Relaxed structures from a DFT study of an ordered monolayer of the carboxylic acid C11H5F17O2 (R-COOH → RCOO* + H*, R = 1H,1H,2H,2H-perfluorodecyl, H* on a surface anion) on bare β-Ga2O3(010)

They can include metastable forms, forms that only their symmetry keeps from distorting, and reference structures, such as a clean host or a free molecule. Many lattices were held, and may come from another functional. Learned potentials proposed many of the starting structures, and made any amorphous part.

A slab (22 C, 34 F, 24 Ga, 10 H and 40 O atoms), relaxed in rev-vdW-DF2 with the first 20 atoms held:
130
Lattice="2.8843 11.8541 0 -5.7975 0 0 0 0 42" pbc="T T F"
O -4.342 0.069 1.014
O -4.298 3.641 1.036
O -1.664 3.983 1
O -1.263 7.878 1
O 1.372 8.219 1.035
O 1.416 11.791 1.014
Ga -4.383 1.8 1.404
Ga -0.049 4.481 1.366
Ga -2.877 7.38 1.366
Ga 1.456 10.06 1.404
Ga -1.458 0.983 2.488
Ga -2.792 4.064 2.471
Ga -0.135 7.796 2.471
Ga -1.469 10.877 2.488
O 0.099 5.854 2.574
O -3.025 6.006 2.574
O 0.068 2.008 2.723
O -2.979 2.07 2.684
O 0.053 9.79 2.684
O -2.995 9.852 2.723
O -1.626 4.059 4.113
O -1.318 7.793 4.073
O 1.295 7.978 4.12
O -1.43 11.845 4.149
O -1.495 0.042 4.151
O -4.231 3.872 4.178
Ga 0.002 4.911 4.222
Ga -2.941 6.942 4.195
Ga -4.483 1.903 4.279
Ga 1.544 9.976 4.269
Ga -0.126 7.832 5.567
Ga -1.474 1.023 5.718
Ga -2.779 4.035 5.662
O -3.016 5.934 5.724
O 0.112 9.798 5.695
Ga -1.447 10.831 5.705
O 0.128 1.939 5.815
O -3.039 2.076 5.751
O 0.031 5.913 5.76
O -3.046 9.917 5.755
O -1.388 7.869 7.096
O 1.314 7.984 7.133
O -1.619 4.093 7.248
Ga -2.948 6.947 7.276
O -1.411 11.796 7.322
O 1.358 11.846 7.293
Ga -4.458 1.881 7.355
O -4.307 3.892 7.376
Ga -0.018 4.996 7.406
Ga 1.627 9.937 7.374
Ga -0.113 7.823 8.461
O -3.083 2.108 8.713
Ga -2.812 4.012 8.745
Ga -1.654 1.008 8.821
O 0.076 9.609 8.822
O -3.025 9.762 8.836
Ga -1.483 10.64 8.798
O 0.024 1.8 8.863
O -3.066 5.973 8.871
O 0.131 6.091 8.927
H -4.045 6.054 9.158
H 0.039 2.562 9.487
O -1.308 3.808 10.144
O -1.711 0.114 10.502
O -1.027 11.427 10.533
O -3.389 4.036 10.823
H 1.716 9.376 10.806
C 0.158 11.357 11.003
C -2.159 3.891 11.112
F -3.187 7.462 11.91
C 1.701 9.638 11.879
H -3.172 10.212 12.049
H 0.319 2.998 12.102
C 0.455 10.492 12.201
H -0.946 1.762 12.347
H -0.425 9.871 12.408
C -1.668 3.818 12.528
C 1.797 8.323 12.628
C -0.577 2.743 12.69
F 0.558 7.714 12.743
H -1.255 4.813 12.78
H 0.627 11.137 13.079
H -2.523 3.636 13.191
F -4.022 1.359 13.668
F -2.073 8.819 13.887
C -0.181 2.628 14.146
F -3.598 6.04 14.15
C -3.385 8.44 14.051
F -0.07 0.255 14.224
C -5.12 1.376 14.498
F 0.541 3.741 14.535
F 1.768 9.448 14.714
F -1.311 2.572 14.937
C -3.459 7.14 14.948
F -1.178 6.54 15.028
F -0.429 11.23 15.476
F 1.241 7.243 15.746
C -2.198 6.929 15.848
C -4.625 1.31 15.99
F -3.612 2.208 16.131
F -2.837 4.708 16.406
F -1.891 8.123 16.436
C -1.237 11.75 16.453
F -2.319 10.937 16.608
F 0.152 1.674 16.815
F -0.171 4.935 16.902
C -2.372 5.855 16.979
F 0.538 9.645 17.506
F -2.129 0.574 17.561
C -1.049 5.525 17.762
C -0.43 11.801 17.803
F -3.294 6.314 17.872
F -0.511 6.698 18.216
C -0.112 10.403 18.441
F -1.773 3.392 18.554
F -4.035 0.68 18.701
F -1.283 9.788 18.778
F -4.797 3.642 18.935
C -1.231 4.567 18.988
F 1.982 11.041 19.426
F 1.744 8.284 19.555
C 0.778 10.477 19.731
C 0.094 4.223 19.75
F -2.071 5.139 19.898
F 0.637 5.335 20.291
C 1.08 9.096 20.405
F -0.205 3.358 20.746
F 0.148 11.253 20.661
F -0.056 8.486 20.804
F 1.859 9.315 21.489

A slab (22 C, 34 F, 24 Ga, 10 H and 40 O atoms), relaxed in rev-vdW-DF2 with the first 20 atoms held:
130
Lattice="2.8843 11.8541 0 -5.7975 0 0 0 0 42" pbc="T T F"
O -4.342 0.069 1.014
O -4.298 3.641 1.036
O -1.664 3.983 1
O -1.263 7.878 1
O 1.372 8.219 1.035
O 1.416 11.791 1.014
Ga -4.383 1.8 1.404
Ga -0.049 4.481 1.366
Ga -2.877 7.38 1.366
Ga 1.456 10.06 1.404
Ga -1.458 0.983 2.488
Ga -2.792 4.064 2.471
Ga -0.135 7.796 2.471
Ga -1.469 10.877 2.488
O 0.099 5.854 2.574
O -3.025 6.006 2.574
O 0.068 2.008 2.723
O -2.979 2.07 2.684
O 0.053 9.79 2.684
O -2.995 9.852 2.723
O -1.494 0.043 4.148
O -1.632 4.06 4.121
O -1.315 7.795 4.07
O 1.3 7.978 4.119
O -1.431 11.846 4.147
O -4.233 3.873 4.175
Ga -0.001 4.911 4.223
Ga -2.936 6.942 4.194
Ga -4.48 1.904 4.274
Ga 1.546 9.977 4.275
Ga -0.119 7.838 5.563
Ga -1.468 1.019 5.716
O -3.034 2.071 5.747
Ga -2.792 4.039 5.673
O -3.009 5.939 5.724
O 0.115 9.804 5.688
Ga -1.443 10.83 5.704
O 0.131 1.942 5.813
O 0.027 5.913 5.762
O -3.048 9.929 5.764
O -1.384 7.884 7.084
O 1.321 7.994 7.124
O -1.493 0.013 7.306
Ga -4.44 1.878 7.335
O -4.297 3.897 7.324
O -1.628 4.09 7.28
Ga -2.94 6.959 7.27
O -1.394 11.797 7.321
Ga -0.023 4.985 7.404
Ga 1.65 9.948 7.403
Ga -0.105 7.829 8.441
O -3.082 2.101 8.711
Ga -2.865 4.014 8.739
Ga -1.623 1.048 8.823
O 0.025 1.9 8.847
O 0.101 9.611 8.812
Ga -1.453 10.646 8.803
O -3.099 5.995 8.86
O 0.104 6.093 8.918
O -2.991 9.761 8.853
H -4.09 6.064 9.116
H 0.333 2.373 9.648
O -1.65 0.082 10.448
O -1.786 3.994 10.456
O -0.974 11.421 10.543
O -3.993 4.055 10.59
C 0.224 11.371 10.992
C -2.857 4.131 11.163
H 0.564 9.503 11.805
H -1.395 6.111 12.112
C 0.51 10.532 12.209
H 2.622 11.05 12.182
C -2.748 4.47 12.624
H -0.597 4.745 12.909
H -3.677 4.981 12.915
C -1.516 5.35 12.9
H -0.355 10.552 12.888
C 1.828 10.852 12.918
F -1.662 1.306 13.121
H -2.697 3.537 13.209
H 2.137 10.001 13.544
F -4.719 0.77 13.623
F -0.047 7.702 13.718
C -1.214 0.195 13.83
F -2.71 6.99 14.14
C -1.681 6.059 14.227
C 0.089 0.618 14.561
F 0.464 2.985 14.603
C -0.416 6.827 14.717
F 0.725 11.775 14.796
F 0.587 5.913 14.879
F -2.03 5.155 15.205
C -0.011 1.966 15.389
F -2.469 11.436 15.383
F -1.312 2.233 15.685
F 1.356 8.97 15.662
F -1.439 8.681 15.81
C -0.585 7.639 16.051
F -3.753 1.448 16.45
C 0.741 8.239 16.641
C -4.997 1.934 16.725
F -3.959 4.076 16.71
F -1.134 6.816 16.988
F 1.565 7.217 17.005
C -4.841 3.326 17.431
F -0.255 3.954 17.442
F -0.018 10.359 17.42
F 0.159 1.088 17.582
F -3.039 9.954 17.816
C 0.507 9.188 17.883
F -0.389 8.606 18.734
C 1.815 9.503 18.695
F -3.29 2.32 18.95
C -4.319 3.218 18.909
F -2.653 4.933 18.868
F 1.04 5.535 19.274
F -3.537 8.35 19.275
F 1.203 11.742 19.306
C -3.809 4.577 19.497
F 0.46 2.762 19.697
C 1.645 10.566 19.834
F -1.877 11.359 19.823
C -2.845 10.884 20.637
F 0.723 10.105 20.73
C -3.512 4.559 21.033
F -2.648 3.565 21.339
F -2.384 9.788 21.275
F -2.951 5.742 21.372
F 2.661 11.832 21.558
F -4.644 4.399 21.749

A slab (22 C, 34 F, 24 Ga, 10 H and 40 O atoms), relaxed in rev-vdW-DF2 with the first 20 atoms held:
130
Lattice="2.8843 11.8541 0 -5.7975 0 0 0 0 42" pbc="T T F"
O -4.342 0.069 1.014
O -4.298 3.641 1.036
O -1.664 3.983 1
O -1.263 7.878 1
O 1.372 8.219 1.035
O 1.416 11.791 1.014
Ga -4.383 1.8 1.404
Ga -0.049 4.481 1.366
Ga -2.877 7.38 1.366
Ga 1.456 10.06 1.404
Ga -1.458 0.983 2.488
Ga -2.792 4.064 2.471
Ga -0.135 7.796 2.471
Ga -1.469 10.877 2.488
O 0.099 5.854 2.574
O -3.025 6.006 2.574
O 0.068 2.008 2.723
O -2.979 2.07 2.684
O 0.053 9.79 2.684
O -2.995 9.852 2.723
O -1.626 4.06 4.113
O -1.318 7.794 4.073
O 1.295 7.978 4.118
O -1.43 11.846 4.143
O -1.494 0.043 4.154
O -4.229 3.873 4.178
Ga 0.004 4.91 4.221
Ga -2.94 6.943 4.195
Ga -4.482 1.904 4.279
Ga 1.542 9.975 4.271
Ga -0.124 7.831 5.567
Ga -1.468 1.02 5.725
O -3.034 2.075 5.75
Ga -2.776 4.036 5.664
O -3.015 5.936 5.724
O 0.11 9.797 5.694
Ga -1.451 10.825 5.691
O 0.131 1.943 5.816
O 0.035 5.913 5.759
O -3.051 9.913 5.758
O -1.384 7.869 7.097
O 1.313 7.982 7.132
O -1.611 4.1 7.248
Ga -2.945 6.949 7.276
O -1.417 11.792 7.301
O 1.36 11.845 7.304
Ga -4.441 1.878 7.351
O -4.294 3.894 7.374
Ga -0.008 4.994 7.404
Ga 1.622 9.935 7.383
Ga -0.109 7.82 8.463
O -3.061 2.11 8.704
Ga -2.8 4.01 8.744
Ga -1.633 1.009 8.836
O 0.064 9.604 8.834
O -3.034 9.746 8.847
Ga -1.498 10.629 8.765
O 0.039 1.81 8.854
O -3.058 5.977 8.873
O 0.138 6.087 8.927
H -4.039 6.05 9.154
H 0.075 2.557 9.493
O -1.306 3.802 10.161
O -1.018 11.587 10.385
O -1.674 0.074 10.508
O -3.392 4.059 10.818
C 0.125 11.376 10.917
C -2.164 3.917 11.12
H 1.951 9.344 11.442
H -0.571 9.697 11.971
H 0.256 2.985 12.128
C 0.2 10.471 12.107
C 1.58 9.85 12.35
C -1.684 3.909 12.542
H -1.033 1.827 12.556
H 2.312 10.621 12.63
H -1.249 4.907 12.734
C -0.619 2.825 12.777
H -0.122 11.061 12.985
F -2.454 7.455 13.138
F 0.696 7.76 13.058
H -2.546 3.788 13.212
C 1.446 8.846 13.479
F -4.128 1.387 13.783
C -3.011 8.301 14.063
C -0.15 2.848 14.219
F -2.157 9.36 14.235
F 0.684 3.93 14.441
F -0.228 0.496 14.53
F 0.76 9.425 14.528
C -5.176 1.57 14.66
F -1.227 2.976 15.068
F -1.557 5.861 15.09
F -4.155 6.638 15.331
C -3.166 7.574 15.448
F -0.644 11.352 15.662
C -1.884 6.847 15.977
F -0.865 7.75 16.037
C -4.607 1.58 16.125
F -3.515 2.398 16.152
F -3.531 8.51 16.369
C -4.19 0.165 16.654
F 0.249 2.072 16.974
F -2.436 11.327 16.97
F -0.071 4.894 17.054
F -2.965 5.178 17.284
C -2.057 6.193 17.397
F -1.973 0.4 17.476
C -3.251 0.221 17.915
C -0.733 5.608 18.006
F -0.588 9.69 17.988
F -2.535 7.124 18.271
F 0.061 6.648 18.401
F -3.601 1.281 18.699
F -1.478 3.477 18.785
C -0.433 10.778 18.798
F 1.789 9.946 18.895
C -0.986 4.666 19.236
F -4.517 3.889 19.3
F -1.516 10.878 19.621
C 0.845 10.543 19.673
C 0.286 4.352 20.088
F -1.903 5.24 20.071
F 1.323 11.741 20.126
F -0.071 8.514 20.566
F 0.717 5.448 20.746
C 0.609 9.629 20.92
F -0.027 3.399 20.996
F 1.808 9.265 21.428
F -0.083 10.283 21.875

A slab (22 C, 34 F, 24 Ga, 10 H and 40 O atoms), relaxed in rev-vdW-DF2 with the first 20 atoms held:
130
Lattice="2.8843 11.8541 0 -5.7975 0 0 0 0 42" pbc="T T F"
O -4.342 0.069 1.014
O -4.298 3.641 1.036
O -1.664 3.983 1
O -1.263 7.878 1
O 1.372 8.219 1.035
O 1.416 11.791 1.014
Ga -4.383 1.8 1.404
Ga -0.049 4.481 1.366
Ga -2.877 7.38 1.366
Ga 1.456 10.06 1.404
Ga -1.458 0.983 2.488
Ga -2.792 4.064 2.471
Ga -0.135 7.796 2.471
Ga -1.469 10.877 2.488
O 0.099 5.854 2.574
O -3.025 6.006 2.574
O 0.068 2.008 2.723
O -2.979 2.07 2.684
O 0.053 9.79 2.684
O -2.995 9.852 2.723
O -1.494 0.019 4.143
O -4.23 3.878 4.129
O -1.614 4.061 4.073
O -1.303 7.805 4.106
Ga 0.007 4.919 4.197
Ga -2.93 6.946 4.223
O 1.304 7.99 4.175
O -1.432 11.816 4.153
Ga -4.472 1.881 4.275
Ga 1.556 9.963 4.271
Ga -2.805 4.015 5.574
Ga -1.474 1.028 5.701
O -3.044 2.042 5.699
O 0.054 5.923 5.731
Ga -0.147 7.833 5.651
O 0.111 9.808 5.745
Ga -1.459 10.855 5.733
O 0.139 1.912 5.779
O -2.965 5.941 5.757
O -3.062 9.94 5.815
O -4.238 3.875 7.135
O -1.55 3.913 7.086
O -1.375 7.878 7.205
O -1.526 0.069 7.322
Ga -0.007 4.864 7.257
O 1.332 7.97 7.295
Ga 1.501 9.979 7.325
O -1.399 11.832 7.348
Ga -4.533 1.911 7.411
Ga -2.937 6.882 7.393
Ga -2.839 4.096 8.47
Ga -0.157 7.81 8.646
Ga -1.456 1.28 8.758
O 0.198 5.924 8.755
O 0.159 9.7 8.766
O 0.108 2.107 8.863
O -3.009 2.296 8.857
O -2.796 5.838 8.903
O -2.976 9.935 8.882
Ga -1.306 10.78 8.865
H -0.147 5.629 9.701
H 2.263 10.088 9.674
O -1.936 0.237 10.355
O -1.007 7.832 10.392
O -1.275 11.734 10.521
C -3.072 0.435 10.919
O -0.772 5.659 11.015
C -1.309 6.787 11.118
H -3.358 6.917 11.546
H -4.998 2.344 11.611
H -2.443 2.164 11.932
C -3.134 1.326 12.12
C -2.417 6.987 12.126
H -2.282 9.169 12.159
C -4.539 1.828 12.472
H -5.193 0.993 12.761
H -2.401 6.144 12.828
C -2.334 8.325 12.864
H -2.696 0.759 12.963
F 1.112 8.745 13.002
F -3.711 3.914 13.226
F -0.607 4.08 13.368
H -1.428 8.36 13.49
C -4.418 2.795 13.633
C -3.537 8.52 13.76
F -3.075 10.835 13.987
C 0.038 3.277 14.267
F -0.741 2.17 14.49
F -3.77 7.392 14.511
F -3.696 2.202 14.654
C -3.381 9.722 14.739
F 0.243 10.69 14.834
F -1.186 5.972 15.374
F 1.202 4.966 15.476
C 0.205 4.051 15.622
F -2.317 9.452 15.556
C 1.169 10.061 15.629
F -2.157 4.041 15.91
C -1.064 4.824 16.113
F 0.628 8.903 16.097
F -0.665 0.198 16.387
F 0.548 3.151 16.593
F -3.33 0.533 16.805
C 1.496 10.991 16.851
F -3.092 6.336 17.297
C -1.009 5.2 17.642
C 0.231 11.523 17.616
F -1.299 7.566 17.721
F 2.257 10.29 17.739
F -0.575 10.46 17.903
F 0.266 5.536 17.982
C -1.945 6.403 18.03
F -1.375 4.099 18.359
F -1.302 1.302 18.714
F -3.786 2.285 18.796
C -2.309 0.414 18.955
F 1.658 7.98 19.291
C -2.329 6.425 19.547
F -4.608 0.383 19.605
C -3.513 1.2 19.573
F -3.184 5.393 19.803
F 1 11.349 19.872
C -3.035 7.732 20.034
F -2.205 8.795 19.963
F -1.193 6.264 20.289
C -3.274 1.722 21.029
F -2.115 2.416 21.105
F -3.41 7.563 21.322
F -4.295 2.543 21.363
F -3.235 0.702 21.912

A slab (11 C, 17 F, 24 Ga, 5 H and 38 O atoms), relaxed in rev-vdW-DF2 with the first 20 atoms held:
95
Lattice="2.8843 11.8541 0 -5.7975 0 0 0 0 42" pbc="T T F"
O -4.342 0.069 1.014
O -4.298 3.641 1.036
O -1.664 3.983 1
O -1.263 7.878 1
O 1.372 8.219 1.035
O 1.416 11.791 1.014
Ga -4.383 1.8 1.404
Ga -0.049 4.481 1.366
Ga -2.877 7.38 1.366
Ga 1.456 10.06 1.404
Ga -1.458 0.983 2.488
Ga -2.792 4.064 2.471
Ga -0.135 7.796 2.471
Ga -1.469 10.877 2.488
O 0.099 5.854 2.574
O -3.025 6.006 2.574
O 0.068 2.008 2.723
O -2.979 2.07 2.684
O 0.053 9.79 2.684
O -2.995 9.852 2.723
O -1.502 0.026 4.142
O -4.237 3.87 4.149
O -1.618 4.053 4.083
O -1.326 7.82 4.075
Ga 0.001 4.919 4.221
Ga -2.943 6.944 4.212
O 1.294 7.997 4.15
O -1.426 11.822 4.153
Ga -4.481 1.886 4.283
Ga 1.558 9.973 4.262
Ga -2.801 4.018 5.6
Ga -0.158 7.838 5.588
Ga -1.483 1.011 5.712
O -3.049 2.038 5.738
O -2.975 5.939 5.737
O 0.035 5.937 5.747
O 0.114 9.818 5.744
Ga -1.454 10.869 5.74
O 0.142 1.867 5.802
O -3.059 9.964 5.796
O -1.551 3.958 7.118
O -1.396 7.94 7.134
O -4.278 3.896 7.167
O 1.364 7.992 7.194
O -1.551 0.032 7.336
Ga 1.513 9.961 7.305
Ga -4.522 1.916 7.423
Ga -0.016 4.959 7.373
Ga -2.911 6.882 7.363
O -1.395 11.788 7.391
Ga -2.86 4.144 8.484
Ga -0.075 7.71 8.474
Ga -1.475 1.279 8.746
O -3.011 2.315 8.849
O 0.111 2.047 8.874
O -2.92 5.894 8.898
O 0.003 5.973 8.898
O 0.106 9.533 8.896
O -3.02 9.864 8.889
Ga -1.329 10.682 8.874
H 2.214 10.027 9.675
O -2.009 0.174 10.286
O -1.328 11.669 10.519
C -3.141 0.452 10.825
H -5.001 2.287 10.793
F -0.665 4.325 11.263
F -3.608 4.359 11.507
H -2.429 2.257 11.627
F -1.741 6.845 11.673
C -3.24 1.547 11.844
C -4.609 2.239 11.827
F 0.916 6.572 11.961
C -4.453 3.645 12.343
F -2.809 9.237 12.305
H -5.341 1.703 12.449
C -0.005 4.417 12.456
H -3.018 1.122 12.835
F -0.182 8.859 12.831
C 0.118 5.926 12.86
C -1.24 6.713 12.934
F 1.689 11.395 13.15
F -0.754 3.767 13.41
F -3.862 3.647 13.596
C -1.097 8.148 13.562
C -2.426 8.982 13.594
F -2.121 6.007 13.699
F -1.363 11.12 13.728
F 0.709 5.969 14.093
F -3.402 8.261 14.213
C -2.308 10.35 14.351
C 2.174 11.19 14.399
F -0.649 8.031 14.844
F -0.432 0.541 14.948
F 1.233 10.581 15.145
F -1.93 10.145 15.642

A slab (11 C, 17 F, 24 Ga, 5 H and 38 O atoms), relaxed in rev-vdW-DF2 with the first 20 atoms held:
95
Lattice="2.8843 11.8541 0 -5.7975 0 0 0 0 42" pbc="T T F"
O -4.342 0.069 1.014
O -4.298 3.641 1.036
O -1.664 3.983 1
O -1.263 7.878 1
O 1.372 8.219 1.035
O 1.416 11.791 1.014
Ga -4.383 1.8 1.404
Ga -0.049 4.481 1.366
Ga -2.877 7.38 1.366
Ga 1.456 10.06 1.404
Ga -1.458 0.983 2.488
Ga -2.792 4.064 2.471
Ga -0.135 7.796 2.471
Ga -1.469 10.877 2.488
O 0.099 5.854 2.574
O -3.025 6.006 2.574
O 0.068 2.008 2.723
O -2.979 2.07 2.684
O 0.053 9.79 2.684
O -2.995 9.852 2.723
O -1.502 0.026 4.144
O -4.235 3.87 4.149
O -1.618 4.053 4.083
O -1.326 7.82 4.076
O 1.295 7.996 4.149
O -1.426 11.824 4.149
Ga 0.002 4.919 4.221
Ga -2.942 6.944 4.213
Ga -4.481 1.887 4.282
Ga 1.559 9.973 4.26
Ga -2.798 4.019 5.6
Ga -0.155 7.837 5.588
Ga -1.484 1.009 5.717
O -3.049 2.038 5.739
O -2.972 5.94 5.738
O 0.037 5.936 5.748
O 0.117 9.817 5.743
Ga -1.451 10.867 5.731
O 0.14 1.87 5.799
O -3.057 9.963 5.792
O -1.549 3.96 7.118
O -1.39 7.941 7.137
O -4.274 3.898 7.167
O 1.372 7.991 7.192
O -1.55 0.031 7.344
Ga 1.521 9.959 7.305
Ga -4.521 1.918 7.418
Ga -0.014 4.958 7.376
Ga -2.903 6.88 7.366
O -1.394 11.791 7.375
Ga -2.856 4.14 8.487
Ga -0.065 7.712 8.473
Ga -1.472 1.277 8.757
O 0.109 2.057 8.864
O -3.01 2.312 8.851
O -2.911 5.891 8.9
O 0.01 5.976 8.899
O 0.123 9.538 8.889
O -3.003 9.861 8.886
Ga -1.315 10.683 8.851
H 2.235 10.032 9.674
O -1.975 0.21 10.338
O -1.306 11.693 10.469
C -3.133 0.464 10.836
H -5.016 2.254 10.782
F -0.708 4.279 11.186
F -3.69 4.339 11.561
H -2.473 2.245 11.733
F -1.968 6.636 11.69
C -4.663 2.201 11.829
C -3.286 1.521 11.888
F 0.767 6.545 11.994
H 0.385 1.648 12.415
C -4.553 3.605 12.361
C -0.121 4.361 12.416
F -0.695 8.845 12.356
F -3.45 8.742 12.68
H -3.106 1.058 12.873
C -0.036 5.862 12.86
C -1.401 6.633 12.927
F -2.067 11.044 13.062
F -0.919 3.69 13.315
C -1.257 8.137 13.385
F -4.015 3.609 13.636
F 1.008 10.871 13.677
F -2.226 5.988 13.803
C -2.615 8.828 13.76
F 0.53 5.881 14.105
C -2.494 10.339 14.152
F -0.436 8.218 14.471
C 1.971 11.009 14.621
F -0.679 0.477 14.799
F -3.179 8.183 14.82
F -1.593 10.495 15.162
F 1.529 10.488 15.78
